First-principles data

lithium rhodium hydride Li₁₀Rh₂H₇ (P3m1) by DFT (r2SCAN) (remark: the magnetic order is undecided) => net magnetization 0.00 μB per atom
intermetallic MnCu₂ (Pbcm) by DFT (r2SCAN) => net magnetization 0.00 μB per atom
Fe₂TeI₃ (P3m1) by hybrid DFT (HSE06) => net magnetization 0.00 μB per atom
mercury telluride Hg₂Te (P2₁) by r²SCAN+rVV10 => net magnetization 0.00 μB per atom